DFT results

Calculations on K3FeO3 (space group #12) with r²SCAN+U yield an elastic constant C44 of 18.1 GPa, an elastic constant C55 of 29.1 GPa, an elastic constant C66 of 13.5 GPa, an elastic constant C15 of -5.2 GPa, an elastic constant C25 of -1.2 GPa and an elastic constant C35 of 2.7 GPa. Calculations on LiIr3 (space group Imm2) with r2SCAN yield an elastic constant C11 of 571 GPa, an elastic constant C12 of 135 GPa, an elastic constant C13 of 166 GPa, an elastic constant C22 of 441 GPa, an elastic constant C23 of 176 GPa and an elastic constant C33 of 445 GPa. With r²SCAN+rVV10, we obtain for C9H12Cl2N4 (space group #2) an elastic constant C24 of 1.8 GPa, an elastic constant C25 of 0.2 GPa, an elastic constant C26 of 0.3 GPa, an elastic constant C34 of 6.7 GPa, an elastic constant C35 of -1.9 GPa and an elastic constant C36 of -2.5 GPa. Calculations on C22H23ClN2O3 (space group #1) with r²SCAN+rVV10 yield an elastic constant C45 of -2.0 GPa, an elastic constant C46 of -3.8 GPa and an elastic constant C56 of -0.5 GPa. With r2SCAN, we obtain for BaAuGe3 (space group #107) an elastic constant C11 of 116 GPa, an elastic constant C12 of 52.1 GPa, an elastic constant C13 of 42.8 GPa, an elastic constant C33 of 115 GPa, an elastic constant C44 of 45.5 GPa and an elastic constant C66 of 36.9 GPa. With r2SCAN, we obtain for Ti2V4Ga3N3 (space group C2/c) an elastic constant C11 of 284 GPa, an elastic constant C12 of 60.3 GPa, an elastic constant C13 of 97.2 GPa, an elastic constant C22 of 279 GPa, an elastic constant C23 of 103 GPa and an elastic constant C33 of 285 GPa. Calculations on Ca2Bi2O2S3 (space group #12) with r2SCAN yield an elastic constant C46 of 5.1 GPa. Calculations on rubidium metaphosphate (space group #14) with r2SCAN yield an elastic constant C46 of 10.7 GPa. With r²SCAN+rVV10, we obtain for La4PSe2S (space group #10) an elastic constant C44 of 64.4 GPa, an elastic constant C55 of 63.3 GPa, an elastic constant C66 of 45.3 GPa, an elastic constant C15 of -26.9 GPa, an elastic constant C25 of 27.1 GPa and an elastic constant C35 of 0.5 GPa. With r2SCAN, we obtain for TiSnF6 (space group #15) an elastic constant C11 of 48.5 GPa, an elastic constant C12 of 1.0 GPa, an elastic constant C13 of 3.0 GPa, an elastic constant C22 of 38.5 GPa, an elastic constant C23 of 13.0 GPa and an elastic constant C33 of 29.6 GPa. With r²SCAN+rVV10, we obtain for C6H8Cl2N4S2 (space group #14) an elastic constant C11 of 28.6 GPa, an elastic constant C12 of 14.0 GPa, an elastic constant C13 of 19.2 GPa, an elastic constant C22 of 33.1 GPa, an elastic constant C23 of 11.1 GPa and an elastic constant C33 of 24.2 GPa. Calculations on Rh2AuAl8 (space group #12) with r2SCAN yield an elastic constant C11 of 231 GPa, an elastic constant C12 of 81.7 GPa, an elastic constant C13 of 94.4 GPa, an elastic constant C22 of 208 GPa, an elastic constant C23 of 87.5 GPa and an elastic constant C33 of 242 GPa. With r²SCAN+rVV10, we obtain for Ba2Cu2Te2S (space group C2/m) an elastic constant C44 of 21.1 GPa, an elastic constant C55 of 24.4 GPa, an elastic constant C66 of 20.0 GPa, an elastic constant C15 of 5.0 GPa, an elastic constant C25 of 5.7 GPa and an elastic constant C35 of -4.1 GPa. Calculations on barium zinc germanate (space group #173) with r2SCAN yield an elastic constant C11 of 119 GPa, an elastic constant C12 of 71.3 GPa, an elastic constant C13 of 51.1 GPa, an elastic constant C33 of 112 GPa and an elastic constant C44 of 33.7 GPa. Calculations on Zr2TaRh (space group #123) with r2SCAN yield an elastic constant C11 of 208 GPa, an elastic constant C12 of 156 GPa, an elastic constant C13 of 121 GPa, an elastic constant C33 of 202 GPa, an elastic constant C44 of 71.3 GPa and an elastic constant C66 of 65.3 GPa. Calculations on Ba2LaWO6 (space group #12) with r²SCAN+U yield an elastic constant C46 of -6.1 GPa. Calculations on Fe3Rh2Ir4 (space group #12) with r2SCAN yield an elastic constant C46 of 1.7 GPa. With r2SCAN, we obtain for Er2ZnS4 (space group Pnma) an elastic constant C11 of 107 GPa, an elastic constant C12 of 52.3 GPa, an elastic constant C13 of 53.3 GPa, an elastic constant C22 of 115 GPa, an elastic constant C23 of 52.9 GPa and an elastic constant C33 of 129 GPa. With r2SCAN, we obtain for SmPdAs (space group #186) an elastic constant C11 of 198 GPa, an elastic constant C12 of 111 GPa, an elastic constant C13 of 66.6 GPa, an elastic constant C33 of 120 GPa and an elastic constant C44 of 41.4 GPa. Calculations on LaZn3Ga3 (space group #11) with r2SCAN yield an elastic constant C44 of 66.1 GPa, an elastic constant C55 of 47.0 GPa, an elastic constant C66 of 22.8 GPa, an elastic constant C15 of -0.1 GPa, an elastic constant C25 of -1.2 GPa and an elastic constant C35 of -3.8 GPa. With r2SCAN, we obtain for Ti6IrBi2 (space group P-62m) an elastic constant C11 of 172 GPa, an elastic constant C12 of 106 GPa, an elastic constant C13 of 69.8 GPa, an elastic constant C33 of 150 GPa and an elastic constant C44 of 64.4 GPa. Calculations on rhenium dinitride (space group #14) with r2SCAN yield an elastic constant C46 of 36.2 GPa. Calculations on Ta4Co5Sb5 (space group #82) with r2SCAN yield an elastic constant C16 of 3.6 GPa. With r2SCAN, we obtain for Mg2Rh3In (space group #65) an elastic constant C11 of 256 GPa, an elastic constant C12 of 73.8 GPa, an elastic constant C13 of 106 GPa, an elastic constant C22 of 246 GPa, an elastic constant C23 of 105 GPa and an elastic constant C33 of 222 GPa.